First-principles data

Task: estimate the LAK result for AgNiIn2Bi2 [F222] (remark: doubtful: it includes the strain energy of another functional's geometry).
Answer: ΔHf 0.25 eV atom⁻¹

Q: What does r2SCAN meta-GGA give for ErSF [P4/nmm] (remark: not the ground state)?
A: The ΔHf is -3.08 eV atom⁻¹.

Task: estimate the rSCAN result for Si5C3 [I-42m] (remark: doubtful: it includes the strain energy of another functional's geometry).
Answer: ΔHf 0.07 eV atom⁻¹

Task: estimate the DFT (PBEsol) result for ScHfTi2O4 [P2/m].
Answer: ΔHf -2.51 eV atom⁻¹

Q: What does DFT (PBEsol) give for Sc4Al3N7 [R-3m]?
A: The ΔHf is -1.69 eV atom⁻¹.

Task: estimate the r2SCAN meta-GGA result for Rb2ScInIBr5 [P1].
Answer: ΔHf -1.81 eV atom⁻¹

Q: What does DFT (PBEsol) give for MgCdZnTe3 [R3m]?
A: The ΔHf is -0.52 eV atom⁻¹.

Task: estimate the HSE06 hybrid DFT result for CoNiGe2Si2 [R-3m].
Answer: ΔHf -0.22 eV atom⁻¹